shorted metal-insulator-metal capacitor with RuAl(110) electrodes and a wurtzite AlN(0001) dielectric, 8 cation planes thick, CsCl-type RuAl strained to fit the film, abrupt single-domain model, polarized from bottom to top, with one N vacancy in the outermost layer at the top interface, one per 83 Å², neutral cell, planes counted from the interface that the polarization points away from by r2SCAN+rVV10 (remark: not checked against measurements; the electrode is strained by up to 6.2%; an electrode reconstructed) => DOS at the Fermi level in cation layer 1 0.011 per eV per cation, DOS at the Fermi level in cation layer 2 0.00083 per eV per cation, DOS at the Fermi level in cation layer 3 8.8e-05 per eV per cation, DOS at the Fermi level in cation layer 4 1.3e-05 per eV per cation, DOS at the Fermi level in cation layer 5 4.2e-05 per eV per cation, DOS at the Fermi level in cation layer 6 0.00029 per eV per cation
shorted MIM capacitor with a wurtzite AlN(0001) dielectric and Pt(111) electrodes, 8 cation planes thick, fcc Pt strained to fit the film, abrupt single-domain model, with 2/3 N added for each outermost cation at its top interface, polarized away from the top interface, planes counted from the interface that the polarization points away from by r2SCAN+rVV10 (remark: not checked against measurements; an electrode reconstructed) => DOS at the Fermi level in cation layer 1 0.00056 per eV per cation, DOS at the Fermi level in cation layer 2 9.8e-05 per eV per cation, DOS at the Fermi level in cation layer 3 1.6e-05 per eV per cation, DOS at the Fermi level in cation layer 4 1.7e-05 per eV per cation, DOS at the Fermi level in cation layer 5 8.9e-05 per eV per cation, DOS at the Fermi level in cation layer 6 0.00044 per eV per cation
(0001)-oriented wurtzite Al<sub>0.67</sub>Sc<sub>0.33</sub>N between short-circuited titanium-terminated TiN(111) electrodes, 8 cation planes thick, ordered alloy with zigzag chains of the rarer cation, rock-salt TiN strained to fit the film, abrupt single-domain model, polarized from bottom to top, with one N vacancy in the outermost layer at the bottom interface, one per 55 Å², neutral cell, planes counted from the interface that the polarization points away from by r2SCAN+rVV10 (remark: not checked against measurements; the electrode is strained by up to 5.6%) => DOS at the Fermi level in cation layer 1 0.082 per eV per cation, DOS at the Fermi level in cation layer 2 0.011 per eV per cation, DOS at the Fermi level in cation layer 3 0.0015 per eV per cation, DOS at the Fermi level in cation layer 4 0.00023 per eV per cation, DOS at the Fermi level in cation layer 5 0.00021 per eV per cation, DOS at the Fermi level in cation layer 6 0.00093 per eV per cation
(0001)-oriented wurtzite Zn<sub>0.67</sub>Mg<sub>0.33</sub>O between short-circuited zirconium-terminated ZrN(111) electrodes, 8 cation planes thick, ordered alloy with zigzag chains of the rarer cation, rock-salt ZrN strained to fit the film, single domain, planes counted from the interface that the polarization points away from by r2SCAN+rVV10 (remark: not checked against measurements; an interface reacted) => DOS at the Fermi level in cation layer 1 0.11 per eV per cation, DOS at the Fermi level in cation layer 2 0.0087 per eV per cation, DOS at the Fermi level in cation layer 3 0.0021 per eV per cation, DOS at the Fermi level in cation layer 4 0.0034 per eV per cation, DOS at the Fermi level in cation layer 5 0.0045 per eV per cation, DOS at the Fermi level in cation layer 6 0.0050 per eV per cation